Computed values

MoRh6In [P4/mmm]
functional: r2SCAN
molybdenum 4d density of states at the Fermi energy per eV per molybdenum atom: 0.61
rhodium 4d density of states at the Fermi energy per eV per rhodium atom: 0.66
indium 5s density of states at the Fermi energy per eV per indium atom: 0.068
indium 5p density of states at the Fermi energy per eV per indium atom: 0.13

Ag2Mn3S6 [C2/m]
functional: r2SCAN
silver 4d density of states at the Fermi energy per eV per silver atom: 0.039
manganese 3d density of states at the Fermi energy per eV per manganese atom: 0.17
sulfur 3p density of states at the Fermi energy per eV per sulfur atom: 0.16

ordered Mg0.5Zn0.5Pt [P4/mmm]
functional: r2SCAN
platinum 5d density of states at the Fermi energy per eV per platinum atom: 0.15
zinc 3d density of states at the Fermi energy per eV per zinc atom: 0.008

Ta3Nb2W [Imma]
functional: r2SCAN
tantalum 5d density of states at the Fermi energy per eV per tantalum atom: 0.87
niobium 4d density of states at the Fermi energy per eV per niobium atom: 1.14
tungsten 5d density of states at the Fermi energy per eV per tungsten atom: 0.76

Mo2RhIr5 [Amm2]
functional: r2SCAN
molybdenum 4d density of states at the Fermi energy per eV per molybdenum atom: 0.67
rhodium 4d density of states at the Fermi energy per eV per rhodium atom: 0.60
iridium 5d density of states at the Fermi energy per eV per iridium atom: 0.48

CaLa3Ga2 [Pmc21]
functional: r2SCAN
calcium 3d density of states at the Fermi energy per eV per calcium atom: 0.26
lanthanum 5d density of states at the Fermi energy per eV per lanthanum atom: 1.01
lanthanum 4f density of states at the Fermi energy per eV per lanthanum atom: 0.098
gallium 4s density of states at the Fermi energy per eV per gallium atom: 0.020
gallium 4p density of states at the Fermi energy per eV per gallium atom: 0.29

Nb3CSe3 [P21/m]
functional: r2SCAN
niobium 4d density of states at the Fermi energy per eV per niobium atom: 0.60
carbon 2p density of states at the Fermi energy per eV per carbon atom: 0.054
selenium 4p density of states at the Fermi energy per eV per selenium atom: 0.15

LaMgCdGe2 [I-4m2]
functional: r2SCAN
lanthanum 5d density of states at the Fermi energy per eV per lanthanum atom: 0.79
lanthanum 4f density of states at the Fermi energy per eV per lanthanum atom: 0.14
cadmium 4d density of states at the Fermi energy per eV per cadmium atom: 0.018
germanium 4s density of states at the Fermi energy per eV per germanium atom: 0.053
germanium 4p density of states at the Fermi energy per eV per germanium atom: 0.39

MoCoNi [Imm2]
functional: r2SCAN
molybdenum 4d density of states at the Fermi energy per eV per molybdenum atom: 0.54
cobalt 3d density of states at the Fermi energy per eV per cobalt atom: 0.57
nickel 3d density of states at the Fermi energy per eV per nickel atom: 0.68

TaNb4V [P-3m1]
functional: r2SCAN
tantalum 5d density of states at the Fermi energy per eV per tantalum atom: 0.71
niobium 4d density of states at the Fermi energy per eV per niobium atom: 0.89
vanadium 3d density of states at the Fermi energy per eV per vanadium atom: 0.94

C15 LuRh2 [Fd-3m]
functional: r2SCAN
lutetium 5d density of states at the Fermi energy per eV per lutetium atom: 0.35
lutetium 4f density of states at the Fermi energy per eV per lutetium atom: 0.001
rhodium 4d density of states at the Fermi energy per eV per rhodium atom: 0.52

Ba2PdZn7 [P-4m2]
functional: r2SCAN
barium 5d density of states at the Fermi energy per eV per barium atom: 1.00
palladium 4d density of states at the Fermi energy per eV per palladium atom: 0.15
zinc 3d density of states at the Fermi energy per eV per zinc atom: 0.006

CaPt3Al5 [Pnma]
functional: r2SCAN
calcium 3d density of states at the Fermi energy per eV per calcium atom: 0.34
platinum 5d density of states at the Fermi energy per eV per platinum atom: 0.16
aluminum 3p density of states at the Fermi energy per eV per aluminum atom: 0.30

La4Ce3AcN8 [R-3m]
functional: r2SCAN
lanthanum 5d density of states at the Fermi energy per eV per lanthanum atom: 0.31
lanthanum 4f density of states at the Fermi energy per eV per lanthanum atom: 0.031
cerium 5d density of states at the Fermi energy per eV per cerium atom: 0.21
cerium 4f density of states at the Fermi energy per eV per cerium atom: 2.25
actinium 6d density of states at the Fermi energy per eV per actinium atom: 0.20
actinium 5f density of states at the Fermi energy per eV per actinium atom: 0.048

Hf2Zn3In3 [Pmmm]
functional: r2SCAN
hafnium 5d density of states at the Fermi energy per eV per hafnium atom: 0.65
zinc 3d density of states at the Fermi energy per eV per zinc atom: 0.009
indium 5s density of states at the Fermi energy per eV per indium atom: 0.012
indium 5p density of states at the Fermi energy per eV per indium atom: 0.14

La4RhAsTe2 [P2/m]
functional: r2SCAN+rVV10
lanthanum 5d density of states at the Fermi energy per eV per lanthanum atom: 1.03
lanthanum 4f density of states at the Fermi energy per eV per lanthanum atom: 0.094
rhodium 4d density of states at the Fermi energy per eV per rhodium atom: 0.28
arsenic 4s density of states at the Fermi energy per eV per arsenic atom: 0.003
arsenic 4p density of states at the Fermi energy per eV per arsenic atom: 0.11
tellurium 5s density of states at the Fermi energy per eV per tellurium atom: 0.009

NiIrSn4 [P4/mmm]
functional: r2SCAN
nickel 3d density of states at the Fermi energy per eV per nickel atom: 0.32
iridium 5d density of states at the Fermi energy per eV per iridium atom: 0.21
tin 5s density of states at the Fermi energy per eV per tin atom: 0.062
tin 5p density of states at the Fermi energy per eV per tin atom: 0.20

Mg8AuZn2 [Immm]
functional: r2SCAN
gold 5d density of states at the Fermi energy per eV per gold atom: 0.025
zinc 3d density of states at the Fermi energy per eV per zinc atom: 0.003

Sc3CuIn2 [P4/mmm]
functional: r2SCAN
scandium 3d density of states at the Fermi energy per eV per scandium atom: 0.81
copper 3d density of states at the Fermi energy per eV per copper atom: 0.12
indium 5s density of states at the Fermi energy per eV per indium atom: 0.022
indium 5p density of states at the Fermi energy per eV per indium atom: 0.20

YIrAl5 [P4/mmm]
functional: r2SCAN
yttrium 4d density of states at the Fermi energy per eV per yttrium atom: 0.38
iridium 5d density of states at the Fermi energy per eV per iridium atom: 0.23
aluminum 3p density of states at the Fermi energy per eV per aluminum atom: 0.16

Y4CoGa3 [Pmm2]
functional: r2SCAN
yttrium 4d density of states at the Fermi energy per eV per yttrium atom: 0.73
cobalt 3d density of states at the Fermi energy per eV per cobalt atom: 0.65
gallium 4s density of states at the Fermi energy per eV per gallium atom: 0.011
gallium 4p density of states at the Fermi energy per eV per gallium atom: 0.39

NbInSb [Fddd]
functional: r2SCAN
niobium 4d density of states at the Fermi energy per eV per niobium atom: 0.86
indium 5s density of states at the Fermi energy per eV per indium atom: 0.014
indium 5p density of states at the Fermi energy per eV per indium atom: 0.30
antimony 5s density of states at the Fermi energy per eV per antimony atom: 0.021
antimony 5p density of states at the Fermi energy per eV per antimony atom: 0.20

CuAu5Ga2 [Pbam]
functional: r2SCAN
copper 3d density of states at the Fermi energy per eV per copper atom: 0.094
gold 5d density of states at the Fermi energy per eV per gold atom: 0.079
gallium 4s density of states at the Fermi energy per eV per gallium atom: 0.094
gallium 4p density of states at the Fermi energy per eV per gallium atom: 0.34

La4Bi2AsS [Imma]
functional: r2SCAN+rVV10
sulfur 3p density of states at the Fermi energy per eV per sulfur atom: 0.041

Sr3Cu4Sn4 [I-43m]
functional: r2SCAN
strontium 4d density of states at the Fermi energy per eV per strontium atom: 0.35
copper 3d density of states at the Fermi energy per eV per copper atom: 0.15
tin 5s density of states at the Fermi energy per eV per tin atom: 0.061
tin 5p density of states at the Fermi energy per eV per tin atom: 0.60

TiV2Se6 [C2/m]
functional: r2SCAN+rVV10
titanium 3d density of states at the Fermi energy per eV per titanium atom: 0.25
vanadium 3d density of states at the Fermi energy per eV per vanadium atom: 0.58
selenium 4p density of states at the Fermi energy per eV per selenium atom: 0.14

Ti2Sb [P4/nmm]
functional: r2SCAN
titanium 3d density of states at the Fermi energy per eV per titanium atom: 1.01
antimony 5s density of states at the Fermi energy per eV per antimony atom: 0.006
antimony 5p density of states at the Fermi energy per eV per antimony atom: 0.093

K3Zn2O4 [C2/c]
functional: r2SCAN
zinc 3d density of states at the Fermi energy per eV per zinc atom: 0.31
oxygen 2p density of states at the Fermi energy per eV per oxygen atom: 1.03

NbNi4 [Imma]
functional: r2SCAN
niobium 4d density of states at the Fermi energy per eV per niobium atom: 0.39
nickel 3d density of states at the Fermi energy per eV per nickel atom: 0.32

Zr6IrAs2 [P-62m]
functional: r2SCAN
zirconium 4d density of states at the Fermi energy per eV per zirconium atom: 0.95
iridium 5d density of states at the Fermi energy per eV per iridium atom: 0.33
arsenic 4s density of states at the Fermi energy per eV per arsenic atom: 0.010
arsenic 4p density of states at the Fermi energy per eV per arsenic atom: 0.085

Mn5Co [Cmmm]
functional: r2SCAN
manganese 3d density of states at the Fermi energy per eV per manganese atom: 0.55
cobalt 3d density of states at the Fermi energy per eV per cobalt atom: 0.29

Ca3PtGa3Sn2 [P-62m]
functional: r2SCAN
calcium 3d density of states at the Fermi energy per eV per calcium atom: 0.18
platinum 5d density of states at the Fermi energy per eV per platinum atom: 0.084
gallium 4s density of states at the Fermi energy per eV per gallium atom: 0.048
gallium 4p density of states at the Fermi energy per eV per gallium atom: 0.23
tin 5s density of states at the Fermi energy per eV per tin atom: 0.007
tin 5p density of states at the Fermi energy per eV per tin atom: 0.33